DFT results

full-Heusler TiNi2In / PBEsol / lowest zone-center optical phonon frequency (negative if imaginary) 115.7 cm⁻¹
C2 N1 V3 [Immm], (001) in-plane biaxial strain of +0.5% / HSE06 / lowest zone-center optical phonon frequency (negative if imaginary) -174.6 cm⁻¹
zincblende magnesium telluride, -2% axial strain in the [110] direction / PBEsol / lowest zone-center optical phonon frequency (negative if imaginary) 239.0 cm⁻¹ / average lattice thermal conductivity at 300 K 10.24 W/mK / directionally averaged lattice thermal conductivity at 300 K without isotope scattering 10.56 W/mK
F1 O2 Pt1 [C222_1] / r2SCAN / lowest zone-center optical phonon frequency (negative if imaginary) 72.62 cm⁻¹
Ag2 Ca1 S4 Sn1 [I-42m] / SevenNet-0+D3(BJ) (machine-learned potential) (remark: doubtful: it relaxed to a cell whose proportions differ from the given one's by over 8%) / lowest zone-center optical phonon frequency (negative if imaginary) 31.67 cm⁻¹
La2Hf2O7 (lanthanum hafnium oxide) [Fd-3m], constrained to the Lu2Hf2O7 lattice / r2SCAN / lowest zone-center optical phonon frequency (negative if imaginary) 72.57 cm⁻¹ / mean clamped-ion dielectric constant 4.408 / direction-averaged n(0) 2.099 / signed birefringence (n_ε − n_ω) 0.000
Co2 Mo1 W1 [Cmmm] / MACE-MPA-0 (machine-learned potential) / lowest zone-center optical phonon frequency (negative if imaginary) 61.51 cm⁻¹
La3 Mg1 N1 [Pm-3m] / MACE-MPA-0 (machine-learned potential) / lowest zone-center optical phonon frequency (negative if imaginary) 41.07 cm⁻¹
Ir1 Mn3 [Pm-3n] / PBEsol (remark: not the ground state) / lowest zone-center optical phonon frequency (negative if imaginary) 103.1 cm⁻¹
Nb1 V4 W1 [F-43m] / MACE-MPA-0 (machine-learned potential) / lowest zone-center optical phonon frequency (negative if imaginary) 134.5 cm⁻¹
YWO4 [Cmmm] / PET-OMat-S (machine-learned potential) / lowest zone-center optical phonon frequency (negative if imaginary) -51.28 cm⁻¹
Bi2 O4 Sr1 [C2/m], constrained to the CaBi2O4 lattice / r2SCAN / lowest zone-center optical phonon frequency (negative if imaginary) 64.53 cm⁻¹ / mean clamped-ion dielectric constant 4.722 / direction-averaged n(0) 2.173
Cs2K2Cd4AsP3 [Cm], at 1 GPa / HSE06 / lowest zone-center optical phonon frequency (negative if imaginary) 44.40 cm⁻¹
Al5 As1 N2 P2 [Imm2], constrained to the Ga5N2P2As lattice / MACE-MPA-0 (machine-learned potential) / lowest zone-center optical phonon frequency (negative if imaginary) 88.17 cm⁻¹
AgGePSe [R3m] / PET-OMat-S (machine-learned potential) / lowest zone-center optical phonon frequency (negative if imaginary) 41.05 cm⁻¹
As2 Ga3 In1 Sb2 [Pmm2] / PBEsol / lowest zone-center optical phonon frequency (negative if imaginary) 41.50 cm⁻¹